{"formula": "Ba2UCoO6", "sg": "Fm-3m", "xc": "GAM", "volume [Å³/atom]": 15.3}
{"formula": "Nb3MoCN2", "sg": "Immm", "xc": "PBEsol", "volume [Å³/atom]": 11.6}
{"formula": "IrZn8", "sg": "I4/mmm", "xc": "PET-MAD-S 1.6 (machine-learned potential)", "volume [Å³/atom]": 13.9}
{"formula": "WTiO4", "sg": "I41md", "xc": "PBEsol", "volume [Å³/atom]": 10.8}